DFT results

Ni7B2 (C2/c)
functional: r2SCAN
formation energy from the elements: -0.18 eV atom⁻¹

Pt2SnSb (Pmma)
functional: r2SCAN
mass density: 12.74 g cm⁻³
formation energy with respect to competing phases: 11 meV/atom
E_coh per atom: 4.81 eV atom⁻¹
DOS at EF: 0.43 per eV per atom

BiFS (R-3m, no. 166)
functional: HSE06
calculated minimum direct band gap: 1.93 eV

AlITe (Pnnm, no. 58)
functional: r2SCAN+rVV10
volume: 36.0 A^3/atom

lead titanium oxide (Pb3Ti7O20) (Cmmm, no. 65)
functional: r2SCAN+rVV10
mass density: 6.23 g cm⁻³
E_coh per atom: 5.99 eV atom⁻¹

GeMg2Se4 (I-4, no. 82)
functional: HSE06+D3
calculated minimum direct band gap: 2.71 eV
mass density: 4.19 g cm⁻³
formation energy with respect to competing phases: 87 meV/atom
measured: GeMg2Se4 (orthorhombic, Pnma): band gap 2.02 eV (single crystal)

diyttrium tritelluride (Fddd, no. 70)
functional: r2SCAN+rVV10
formation energy from the elements: -1.69 eV atom⁻¹

zirconium tin bromide (ZrSnBr6) (R-3, no. 148)
functional: r2SCAN+rVV10
net magnetization: 0.00 μB per atom

GaAs, doped with 10^17.2 cm⁻³ Be, grown at 575 °C with anion share 0.5 and 10^−1 bar of hydrogen, annealed at 450 °C
functional: VASP (PBEsol with hybrid band edges)
remark: in holes, at the solubility limit
log10 doping limit (cm⁻³): 19.48

Pt3In/Re/Ir(111) slab strained by +2% and held at 50 °C
functional: RPBE
centre of gravity of the d band: -2.67 eV
min. ΔEex with the 2nd layer: 1.55 eV
adsorption energy (ΔE_ads) for CO: -0.767 eV

CsCl-type iron rhodium, face: (1 0 0)
functional: r2SCAN+rVV10
weighted surface energy of the Wulff shape: 2.53 J/m^2
flatness of the equilibrium crystal shape: 1
equilibrium crystal shape (ECS) elongation: 1
sphericity (Wulff construction): 0.96
5 nm particle formation energy: 0.038 eV atom⁻¹
relative area of the {100} form in the equilibrium morphology: 1 %

MoS2 monolayer with 2 S removed and 2 C and 2 H added (configuration 659845)
functional: our DFT code (PBEsol)
total energy change from the initial state: -0.31 eV

RhAl (B2) structure at a richness in aluminum of 0.8
functional: Quantum ESPRESSO (PBE, unrelaxed)
fractional area of the dominant facet family: 50.9 %
mean electron work function: 4.67 eV
WF spread: 241 meV

Nd3BiO4Cl4 (Pmm2)
functional: r2SCAN
volume: 18.7 A^3/atom

L21 MnPbRh2
functional: r2SCAN
mass density: 12.10 g cm⁻³
formation energy with respect to competing phases: 0 meV/atom
E_coh per atom: 4.52 eV atom⁻¹
DOS at EF: 0.32 per eV per atom

technetium platinum boride (TcPt3B) (P3m1, no. 156)
functional: r2SCAN
calculated energy gap: 0.00 eV